DFT results

DFT-LDA run on ZnS:Ca (16.7 cat%), layered hexagonal structure with the layers fixed flat, σ = 0, single SQS configuration, Zn40Ca8S48 (remark: not checked against measurements) finished: a-axis length = 4.032 Å, lattice constant c = 5.547 Å
PBEsol ΔSCF on r2SCAN+rVV10 geometries run on bare Ti(0001), Hf atom (in Cl2Hf; bonded to 2 Cl, and to 5 Ti of the surface) of reacted HfCl4 (split into Cl2Hf (on Ti) and 2 × Cl (on Ti)), coverage 0.84 per nm² (remark: its lab check passed, but had no case like this; its calibration, in a metal, may not carry over; other products may be lower; less sure for a transition metal in a compound) finished: binding energy of the Hf 4f7/2 photoemission line (zero at the Fermi level, calibrated using one measured line) = 14.68 eV
HSE run on cubic scandium oxide, complex formed by a N atom occupying an O lattice site and a N atom occupying an O lattice site (N_O–N_O), most stable configuration of each charge state (remark: not checked against measurements) finished: relaxation volume at charge +1, Fermi level at the top of the valence band = 3.0 Å^3, Ω_rel for q = +1 with EF at the conduction-band minimum = 4.3 Å^3
HSE run on zincblende zinc sulfide, Pd interstitial (Pd_i) (remark: a lower state may be missing; less sure for a partly filled d or f shell; the host's gap may be too narrow; this method missed its lab check) finished: (0/+1) thermodynamic transition level above the valence band edge = 0.92 eV, (0/+1) thermodynamic transition level below the conduction band edge = 2.45 eV
r²SCAN run on non-crystalline In–Ga–Zn oxide with [In]:[Ga]:[Zn] = 4:1:1, O atom (bonded to 2 In and 2 Zn; to 2 In and 1 Zn without the defect; 3.65 Å from the defect) at an O vacancy with one H 3.7 Å away (charge -1; as H on metal; the missing O was bonded to 4 In; the metals nearest to the vacant site are Ga at 1.7 Å, In at 1.7 Å, In at 1.8 Å, In at 3.2 Å and Zn at 3.6 Å) (remark: not checked against measurements; a learned potential made the glass; it may ionize in a larger cell; metals trap two of the electrons, and in HSE06 such forms are almost never as stable as charge +1; without the cell's charged background, about 0.2 eV higher per unit of positive charge; with the core hole its sign may differ) finished: ΔEB(O 1s, initial state) with respect to the pristine-film O average = -0.01 eV, initial-state O 1s core-level binding energy shift relative to the same atom in the defect-free structure = 0.31 eV
r²SCAN run on wurtzite Zn0.67Mg0.33O with cerium substituted on 2.08% of cation sites and a compensating cation-vacancy concentration of 2.08% of cation sites, zero stress, single Zn30Mg16CeO48 SQS, lowest-energy unconstrained switching path found, 48 f.u. reversed (remark: not checked against measurements; its saddle is one of uniform reversal) finished: switching barrier Eb = 56.0 meV per formula unit
PBEsol on r2SCAN geometries run on Os (P63/mmc), Pt migration by the vacancy mechanism, on Os's site, paired with a vacancy of Os (remark: not checked against measurements) finished: migration barrier within the (001) plane = 3.29 eV, upper bound on the barrier to 3D long-range migration, Em = 3.49 eV, maximum saddle-point energy of the dopant-moving jumps, with the lowest dopant–vacancy pair as zero = 2.59 eV, vacancy–solute binding energy, positive for attraction = 0.41 eV
PBE0-D3(BJ) on r2SCAN+rVV10 geometries run on a-SiO2 with OH:Si = 1:6 (Si36O75H6 cell), reaction Si-OH + CH3OH → Si-OCH3 + H2O of one molecule with one Si-OH bond, at one Si–O–H site with a 115° angle, chosen for a low-energy product, scissile bond 1.62 Å, 4 O on the attacked Si, 1 H and 1 Si on the leaving O (remark: the same calculation in r2SCAN+rVV10 missed its lab check on reaction energies; the glass is a bond-switching model) finished: overall reaction energy from the separated molecule and glass to the reacted glass and gaseous by-product (negative if exothermic) = -0.17 eV
ωB97X-D3(BJ) run on gas-phase reaction of Ir(acac)(CO)2 with GeH4 to give IrH(CO)2 and GeH3OC(CH3)(CHC(CH3)(O)) by ligand exchange, acac: acetylacetonate finished: ΔS‡(298 K, 1 bar) relative to separated reactants on the singlet surface = -143.8 J/(mol K), vibrational zero-point component of Δ‡H on the singlet PES referenced to the separated reactants = 4.9 kJ/mol
PBEsol on HSE06 geometries run on zircon-type hafnium silicate, Ni atom occupying a Hf lattice site (Ni_Hf), charge 0, spin 1, about C1 symmetry, nucleus: Ni with 6 O at 2.02 to 2.21 Å, part of the defect and with the most spin (remark: not checked against measurements) finished: nuclear quadrupole coupling constant e²qQ/h of ⁶¹Ni = 8.21 MHz
PBEsol on HSE06 geometries run on gallium phosphide (GaP), complex formed by a Mg atom occupying a Ga lattice site and an O atom occupying a P lattice site (Mg_Ga–O_P), charge -1, spin 1/2, about Cs symmetry, nucleus: P with 4 Ga at 2.35 to 2.37 Å, 2.36 Å from the atom with the most spin, mean of 2 alike (remark: the isotropic part lacks core polarization; in a test radical the isotropic part was over 25% off the all-electron value) finished: isotropic component of the phosphorus-31 hyperfine tensor = 96.9 MHz, b(³¹P) (A∥ = a + 2b) = 15.3 MHz
rev-vdW-DF2 run on reaction iPr-dad* → CH3CH(CH2)NCHCHNCH(CH3)CH3* + H* on Al-terminated NiAl(100), iPr-dad: 1,4-diisopropyl-1,4-diazabutadiene (remark: this method missed its lab check) finished: transition-state energy relative to the adsorbed reactant = 1.31 eV, transition-state energy referenced to the vapor-phase reactant = -2.85 eV
harmonic transition-state theory on RPBE//rev-vdW-DF2 run on RuCl2(CO)3* → RuCl(CO)3* + Cl* on Ru(0001) already carrying 13.8 × 10¹⁴ Al adatoms/cm², surface cell area 1.02 nm² (remark: an adsorbed state may be short-lived; it may split as it lands; may be too fast, as any rise to the separated fragments isn't counted) finished: log10(kf/s⁻¹) at 200 °C = 12.1, log10(kf/s⁻¹) at 300 °C = 12.2, log10(kf/s⁻¹) at 400 °C = 12.3
r2SCAN-D4/SMD//B3LYP-D4 with no outer waters run on aqueous conversion of [Ta(C5H8NO4)(OH)4(H2O)] (octahedral, singlet, ligand bound by 1 carboxyl O, protonated at amine N) to [Ta(C5H7NO4)(OH)3] (octahedral, singlet, ligand bound by 1 amine N and 2 carboxyl O), balanced by liquid water; ligand, in any protonation state: L-glutamate (remark: not checked against measurements) finished: standard Gibbs free energy change at 25 °C = -17.5 kJ/mol
r2SCAN ΔSCF on r2SCAN+rVV10 geometries run on wurtzite ZnO(10-10) fluorinated to 11.9 F/nm², surface F atom (bonded to 3 Zn; 1.2 Å below the adsorbate-free surface's top heavy atom; one of 2 alike) beside reacted HBr (split into Br (on Zn) and H (on O)), 0.75 nm⁻² coverage (remark: its lab check passed, but had no case like this; the surface is metastable, as it has a lower form; other products may be lower) finished: F 1s BE (vs. E_vac of the adsorbate-free surface, one-point calibration to experiment) = 691.33 eV
HSE run on substitutional Lu on the Mo site in freestanding 2H-MoS2 monolayer (remark: such sites, shapes and spins missed their lab check) finished: M_tot (spin only, q = -2) = 1 Bohr magnetons, nearest-neighbour Lu–S distance in charge state -2 = 2.57 Å, Lu Bader charge, charge state -2 = 1.74 e
LAK on r2SCAN+rVV10 geometries run on 2H-MoSe2 (space group P63/mmc) with Os replacing 4.17% of the Mo atoms (6.7×10²⁰ cm⁻³), bulk vdW solid, neutral dopant array, undoped-host lattice parameters from r2SCAN+rVV10, site point group mm2, SOC off (remark: not checked against measurements; another form is close in energy, and other methods may prefer it; one dopant per cell can't show mixed charge states) finished: number of delocalized host-band carriers per dopant atom = 0.00
r2SCAN molecular dynamics run on hydroxylated monoclinic HfO2(-111), with 2.3 terminal OH, 2.3 bridging OH and 2.3 H2O per nm², recoil ejection of OH from the surface, whole OH group kicked along the outward surface normal, 1 O–Hf bond to the surface, group's O atom 0.56 Å below the topmost atom, 1.31 nm² cell, 0 K (remark: not checked against measurements) finished: estimated residual outward kinetic energy of OH after escape, for a recoil energy of 8.752 eV = 1.16 eV
ωB97M-V//r2SCAN+rVV10 run on clean GaAs(111)B(2×2) slab, reaction Si2H6(g) → SiH3* + SiH3* (dissociative adsorption) at two atoms of one trimer (bare As and bare As), 1.66 nm² surface cell (remark: not checked against measurements) finished: adsorption energy before reaction, E(adsorbed) − E(separated) = -0.51 eV, reaction energy ΔE, separated reactants → product = -0.58 eV
r²SCAN run on silicon carbide (SiC) (No. 216), Ti_Si at the Si core of the 90° Shockley partial dislocation, Burgers vector 1/6⟨112⟩, line along ⟨110⟩, glide plane (111), core structure: glide set, with the double-period reconstruction, one defect per 12.3 Å of line (remark: this method missed its lab check in Si) finished: defect–dislocation interaction energy at defect charge q = 0, with attraction counted as positive = 0.83 eV
r²SCAN run on a-Ga-Zn-O (cation ratio Ga:Zn = 5:1), Ga atom (bonded to 4 O; 3.74 Å from the defect) at interstitial H (charge -1; as a hydroxyl; nearest metals Ga at 2.4 Å, Zn at 2.5 Å, Zn at 2.5 Å, Ga at 2.6 Å and Ga at 2.7 Å) (remark: such values missed their lab check; a learned potential made the glass; metals trap two of the electrons; includes a lasting rearrangement of the glass) finished: quadrupole interaction constant C_Q of the ⁷¹Ga nucleus = 10.4 MHz, quadrupole asymmetry parameter η = 0.73
HSE06 on r2SCAN geometries run on amorphous In-Ga-Zn oxide (In:Ga:Zn = 10:1:1), O atom (bonded to 3 In and 1 Ga; 3.68 Å from the defect) at an O vacancy (charge +2; the missing O was bonded to 2 In and 1 Zn; nearest metals Zn at 2.2 Å, In at 2.3 Å, In at 2.9 Å, Ga at 3.0 Å and In at 3.6 Å) (remark: such values missed their lab check; a learned potential made the glass) finished: ¹⁷O C_Q = 3.13 MHz
HSE06-D3(BJ)//r2SCAN+rVV10 run on hydroxylated (110) face of rutile SnO2 with 4.7 terminal OH and 4.7 bridging OH per nm², reaction O-GaEt2* + H2O → O-GaEt(OH)* + C2H6 (co-reactant's ligand exchange; following O-H* + GaEt3 → O-GaEt2* + C2H6; the grafted Ga is bonded to one O and one OH of the surface), 1.29 nm² surface cell (remark: r2SCAN+rVV10 missed its lab check on barriers; sensitive to the slab's thickness) finished: activation barrier relative to the adsorbed state = 1.31 eV, TS energy vs. separated reactants = 0.58 eV, Ea,rev (from an intermediate) = 2.04 eV
GGA-PBEsol run on trinickel aluminide (Ni3Al) (No. 221), L1_2 phase, under uniaxial tensile stress along [100] (remark: past the first instability in PBEsol) finished: effective elastic modulus of the slowest sound wave at tensile strain ε = 12.5% = -2.6 GPa, effective elastic modulus of the slowest sound wave at tensile strain ε = 20% = -16.7 GPa, effective elastic modulus of the slowest sound wave at tensile strain ε = 30% = -24.6 GPa
r2SCAN on HSE06 geometries run on boron nitride (BN) (No. 216), complex formed by a B vacancy and the H interstitial (V_B–H_i), charge -1, spin 1/2, about Cs symmetry, nucleus: B with 4 N at 1.53 to 1.58 Å, 1.53 Å from the atom with the most spin, mean of 2 alike finished: CQ(¹¹B) = 0.42 MHz, local spin population from Voronoi analysis = -0.007 electrons
r2SCAN+rVV10 run on short-circuited capacitor of tetragonal P4mm PbTiO3(001) with Co-terminated CoAl(001) electrodes, 16 cation-plane slab terminated by TiO2 at the bottom and PbO at the top, CoAl electrodes (CsCl structure type) strained in-plane to the film, abrupt interfaces, single domain, P up (away from the bottom interface), planes counted starting at the interface P points away from (remark: not checked against measurements) finished: average cation Bader charge in cation layer 1 = 2.21 e, average cation Bader charge in cation layer 2 = 1.44 e, average cation Bader charge in cation layer 3 = 2.30 e, average cation Bader charge in cation layer 4 = 1.43 e, average cation Bader charge in cation layer 5 = 2.30 e, average cation Bader charge in cation layer 6 = 1.43 e
optB86b-vdW on r2SCAN geometries run on tantalum diboride (TaB2) (No. 191), vacancy-mediated migration of In, on the Ta sublattice, in a pair with one Ta vacancy (remark: not checked against measurements; activation energies built on it missed their lab check) finished: migration barrier within the (001) plane = 5.55 eV, upper bound on the barrier to 3D long-range migration, Em = 7.93 eV, maximum saddle-point energy of the dopant-moving jumps, with the lowest dopant–vacancy pair as zero = 0.76 eV
RPBE//r2SCAN+rVV10 run on Si(110), with one H on each top Si atom, etch step I2(g) → I (on a further Si) + I (on a further Si), with the surface's Si-Si parted, and Si-H formed (the first reaction of I2 near the Si-Si back bond of (*Si)(*SiH)2SiI), 1.25 nm² cell (remark: r2SCAN+rVV10 missed its lab check on barriers; a lower path may exist; another bond may react more easily) finished: activation barrier relative to the adsorbed reactants = 1.69 eV, ETS (relative to separated reactants) = 1.67 eV, reverse activation barrier = 0.11 eV
RPBE//rev-vdW-DF2 run on Ni(CO) on Si-precovered (15.3 nm⁻²) Ni-terminated δ-Ni2Si(100), b<a<c, surface cell area 1.05 nm² (remark: the same calculation in rev-vdW-DF2 missed its lab check on clean surfaces) finished: formation energy taking Ni(s), CH4(g), H2O(g) and H2(g) as the reference states = 1.14 eV, adsorption energy difference from the bare surface (positive if weaker) = 0.03 eV
RPBE//rev-vdW-DF2 run on reaction Al(dmap)I* → Al(dmap)* + I* on Al/Cu-terminated η2-CuAl(001) (axes b < c < a), dmap: 1-dimethylamino-2-propoxide (remark: the saddle has no imaginary mode on a rigid slab) finished: transition-state energy relative to the adsorbed reactant = 0.28 eV
GGA-PBEsol run on rhodium (Rh) (No. 225), Y_Rh at the 1/2⟨110⟩ edge dislocation, dislocation with b = 1/2⟨110⟩ lying along ⟨112⟩ in the (111) slip plane, defect–image distance 9.3 Å along the line (remark: the same calculation in r2SCAN missed its lab check in other metals) finished: Eb to the dislocation, positive if attractive = 1.26 eV
DD-RSH-CAM run on ordered Mg0.5Zn0.5O (No. 26), Pd atom occupying a Zn lattice site (Pd_Zn), alloy with ordered site occupancies finished: nearest-neighbour Pd–O distance, charge state +2 = 1.98 Å, Pd displacement from the ideal lattice site, charge state +2 = 0.28 Å, nearest-neighbour Pd–O distance, charge state +1 = 2.02 Å, Pd displacement from the ideal lattice site, charge state +1 = 0.05 Å, nearest-neighbour Pd–O distance, charge state 0 = 2.12 Å, Pd displacement from the ideal lattice site, charge state 0 = 0.12 Å